First-principles data

gaseous Mg(OMe)2, name: dimethoxomagnesium by G0W0@ωB97X-D3(BJ)//ωB97X-D3(BJ) (remark: not checked against measurements) -> binding energy of occupied level 2 (counted from the highest, with levels of like energy grouped) 14.7 eV, binding energy of occupied level 3 (counted from the highest, with levels of like energy grouped) 14.9 eV, binding energy of occupied level 4 (counted from the highest, with levels of like energy grouped) 15.2 eV, binding energy of occupied level 5 (counted from the highest, with levels of like energy grouped) 21.5 eV, binding energy of occupied level 6 (counted from the highest, with levels of like energy grouped) 29.6 eV